DFT results

Germanium-site silicon in SrMgIrGe<sub>2</sub> (I-4m2, tetragonal) (1 in 10) was studied in PET-OMAD-S (machine-learned potential), where its substitutional energy equals -0.09 eV.